HSE06 on r2SCAN geometries predicts that an O atom (bonded to 1 In and 2 Ga; 3.21 Å from the defect) at an O vacancy (charge +2; the missing O was bonded to 1 In, 1 Ga and 2 Zn; nearest metals In at 2.4 Å, Zn at 2.4 Å, Ga at 2.6 Å, Zn at 3.0 Å and Zn at 3.2 Å) in amorphous InGaZnO4 (cooled at 270 K/ps) (remark: such values missed their lab check; a learned potential made the glass) has a quadrupole coupling C_Q of ¹⁷O of 5.45 MHz.